Calculated properties

(112̄0)-oriented Pd₂AuSn₂ surface (P3m1), 4.4 Å film
functional: DFT-PBEsol
remark: doubtful
electronic DOS in a window of about ±0.2 eV centered on the Fermi energy: 0.508 states/eV per atom

hexagonal La2O3 (P-3m1)
functional: revPBE
theoretical band gap: 3.91 eV
experiment: band gap = 6.0 eV (indirect, approximate)